Calculations on tetragonal MgLa2Cu2(101) (space group #127) (film thickness 5.2 Å) with vdW-DF-C09 yield a mean density of states in a window of roughly ±0.2 eV centred on E_F of 1.114 states/eV per atom.
With EAM (force field), we obtain for Ni8CuAg5 (space group Amm2) an atomic volume of 13.6 Å³ per atom.
As measured, ZnS0.5Te0.5 (alloy) has a band gap of 2.36 eV. With DSH, we obtain for Zn2STe (space group R3m) a calculated largest gap near E_F of 1.639 eV and a calculated energy gap between occupied and unoccupied states of 1.639 eV.
With optB88-vdW, we obtain for a neutral Ta-on-Sn antisite in TaSn2Pt2Se10 (space group P-3m1) (45-atom cell, from the pure elements) (remark: doubtful: it includes the strain energy of another functional's geometry) an E_f of -1.71 eV.
With MS1, we obtain for a 2D slab of orthorhombic Ge2SeTe (space group #26) (layer number N = 1) an ionization potential (IP) of 4.36 eV.
With MACE-MPA-0 (machine-learned potential), we obtain for the point defect P_B (3-fold site) in orthorhombic TaMn2B4 (space group #71) (substituted fraction x = 1/20) a ΔE_sub of 2.55 eV.
Calculations on the (100) surface of Pd5Se (space group C2/m) (15.4 Å film) with r²SCAN+SOC yield an E_surf of 1.34 J m-2.
Calculations on orthorhombic Nb11W (space group #71) with GAM yield a mean density of states in a window of roughly ±0.4 eV centred on E_F of 1.340 states/eV per atom.
With r2SCAN, we obtain for the point defect C_i[0] in tetragonal Fe2Ge3 (space group #116) (supercell of 40 atoms) (remark: doubtful) a maximum host-atom displacement Δr_max of 0.513 angstrom.
Calculations on tetragonal SrCaSb(100) (space group #139) (film thickness 12.1 Å) with HSE12s yield an E_vac − E_F of 2.85 eV.
Calculations on the (11-20) surface of BaAuSn (space group P63/mmc) (7.0 Å film) with PBEsol yield an E_vac − E_F of 3.46 eV.
With r2SCAN, we obtain for tetragonal Sc2RuBi(110) (space group #123) (film thickness 4.6 Å) a mean NN distance of 2.754 angstrom, a height difference between the highest and lowest nuclei in the film of 2.734 angstrom and a min. internuclear distance of 2.559 angstrom.